First-principles data

| Compound | System | Method | Remark | Result |
|---|---|---|---|---|
| K interstitial near the SiO2/Si3N4 interface | 2.6 Å into the amorphous SiO2 from interface 2, bonded to 7 O at charge +1, Fermi level at the VBM of amorphous Si3N4, against bcc K | r²SCAN | one site in one model; not checked against measurements | defect formation energy in charge state +1 -3.32 eV |
| rearranged form of amorphous Al2O3 with F | one impact of a neutral 35 eV Ar atom, incident along the normal, aimed at a point 0.1 Å from the middle of the widest gap between the top atoms, on a line that passes 0.39 Å from Al 1.4 Å below the top and 1.55 Å from O 0.9 Å below the top, slab at 0 K, depths below the host's highest atom, negative above it | r2SCAN molecular dynamics | one trajectory, not a mean; a learned potential made the glass | projectile depth after 1 fs -2.49 Å; projectile depth after 6 fs -1.84 Å; projectile depth after 11 fs -1.19 Å; projectile depth after 16 fs -0.55 Å; projectile depth after 22.4 fs 0.11 Å; projectile depth after 43.4 fs 0.29 Å |